DFT results

Calculations on the gas-phase dissociation CMe4⁺ → tBu + CH3⁺ (parent molecule: neopentane) with ωB97M-V//ωB97X-D3(BJ) (remark: not checked against measurements) yield a dissociation energy at 0 K of 3.47 eV.

With ωB97X-D3(BJ), we obtain for the gas-phase reaction HfCp2Cl2 + SiF(OH)(OSiH3)2 → Hf(OSiF(OSiH3)2)CpCl2 + CpH (second reactant: a molecular model of a silanol beside a fluoride; surface modeled: silica) an activation entropy at 298 K and 1 bar (from separated reactants, singlet path) of -233.5 J/(mol K) and a zero-point contribution to the activation enthalpy (from separated reactants, singlet path) of -9.0 kJ/mol.

Calculations on the band of the O-H stretch of hydrogen-bonded OH bonded to Si (one mode per cell) at the reacting site after the step O-H* + Hf(NEtMe)4 → O-Hf(NEtMe)3* + HNEtMe on Si(100)-(2×1) with 0.5 ML OH and 0.5 ML H (one of each on every dimer, OH all on one side of the row) (1.2 nm² cell) with PBEsol (remark: the product may have lower forms) yield a mean length of the stretching bonds of 1.022 Å.

Calculations on the nitrogen-on-oxygen substitutional defect in InGaZnO₄ (amorphous, low density, 5.53 g/cm³) (at an O site originally bonded to Ga at 1.87 Å, In at 2.11 Å, In at 2.24 Å, In at 2.42 Å) with r2SCAN (remark: a learned potential made the glass; not checked against measurements, and a related check on crystals missed; one site in one model; includes a lasting rearrangement of the glass) yield a transition level above valence band (+1/-1) of 0.84 eV.

With scalar-relativistic PBE0, we obtain for a single gas-phase pair of neutral O and Rh atoms (lowest electronic state found, relative to the separate atoms) (remark: not checked against measurements) an interaction energy (0.45 Å apart) of 977.2 eV, an interaction energy (0.5 Å apart) of 722.3 eV, an interaction energy (0.6 Å apart) of 389.7 eV, an interaction energy (0.7 Å apart) of 210.5 eV, an interaction energy (0.8 Å apart) of 116.4 eV and an interaction energy (0.9 Å apart) of 65.65 eV.

Calculations on gallium oxide in C2/m (β-gallia-type structure, axes b < c < a, β = 104°, in tension along [010], other stresses relaxed) with r2SCAN yield a transverse strain (along [100], at 1% tensile strain) of -0.5 %, a transverse strain (along [100], at 2.5% tensile strain) of -1.3 %, a transverse strain (along [100], at 5% tensile strain) of -2.6 % and a transverse strain (along [100], at 7.5% tensile strain) of -3.9 %.

Calculations on an isolated pair of neutral Be and P atoms (lowest electronic state found, relative to the separate atoms) with scalar-relativistic PBE0 (remark: not checked against measurements) yield an interaction energy (0.07 Å apart) of 7856.8 eV, an interaction energy (0.1 Å apart) of 4682.0 eV, an interaction energy (0.125 Å apart) of 3294.7 eV, an interaction energy (0.15 Å apart) of 2436.5 eV, an interaction energy (0.2 Å apart) of 1484.9 eV and an interaction energy (0.25 Å apart) of 996.9 eV.

Calculations on oxygen vacancy (V_O) close to the interface between amorphous Al₂O₃ and amorphous InGaZnO₄ (3.8 Å into the amorphous InGaZnO4 from interface 1, at a site bonded to 3 Ga) with HSE06 (remark: one site in one model; one charge is only metastable; the glass itself may hold the carrier; a nearby site is lower; a lower state of another sort isn't counted; not converged with the cell's size; a lower structure may be missing; this method missed its lab check) yield a transition level above valence band of amorphous InGaZnO4 (+2/0) of 2.93 eV, a transition level below conduction band of amorphous InGaZnO4 (+2/0) of -0.30 eV, a transition level above valence band of amorphous Al2O3 (+2/0) of 2.50 eV and a transition level below conduction band of amorphous Al2O3 (+2/0) of 2.94 eV.

Calculations on Al,Si-codoped t-HfO₂ (P42/nmc) with 6.25% Al and 3.12% Si on the cation sublattice and 1.56% of O sites vacant for charge compensation (stress-free, one quasi-random Hf29Al2SiO63 cell) with LDA (remark: the same calculation in r2SCAN+rVV10 missed its lab check; the tetragonal cell is distorted, and is tetragonal only on average) yield a mean static permittivity (at fixed strain) of 27.6, a lowest principal static permittivity (at fixed strain) of 18.6, a middle principal static permittivity (at fixed strain) of 30.8 and a highest principal static permittivity (at fixed strain) of 33.4.

With RPBE//r2SCAN+rVV10, we obtain for the removal of one surface atom as Al(g) on bare aluminum (100) facet (1.27 nm² cell) (remark: not checked against measurements; an upper bound) a removal energy (at the easiest site found, with any ligands taken from the surface) of 3.53 eV.

With r2SCAN+rVV10, we obtain for AlEt2Cl adsorbed on α-cristobalite SiO2(101) with 4.9 single silanols per nm² (coverage 0.61 per nm², intact) (remark: this method missed its lab check; counts from the monomer, though the vapour can be largely dimers) an adsorption energy (negative if bound) of -1.56 eV.

With rev-vdW-DF2//r2SCAN+rVV10, we obtain for HBr on clean GaAs(110) (coverage 0.74 per nm², intact) (remark: the same calculation in r2SCAN+rVV10 missed its lab check; at best metastable, as a reacted form is lower in r2SCAN+rVV10) an adsorption energy (negative if bound) of -0.31 eV.